DFT-HSE06 run on 3C-silicon carbide, diffusion of C-site O via C vacancies, path: the lowest for long-range travel, charge +2 (remark: a rival form or path lies close; not checked against measurements) finished: lowest principal value of the saddle's elastic dipole less the ground state's orientation average (positive if it expands the crystal) = -14.5 eV, middle principal value of the saddle's elastic dipole less the ground state's orientation average (positive if it expands the crystal) = 14.9 eV, highest principal value of the saddle's elastic dipole less the ground state's orientation average (positive if it expands the crystal) = 19.5 eV